tetragonal SrTiO3 (space group I4/mcm), neutral strontium vacancy (V_Sr), Sr-rich by DFT-r2SCAN → defect formation energy 9.41 eV
SbAsSe3 (space group Pnma), neutral antimony vacancy (V_Sb), Sb-rich by r2SCAN+rVV10 → defect formation energy 1.77 eV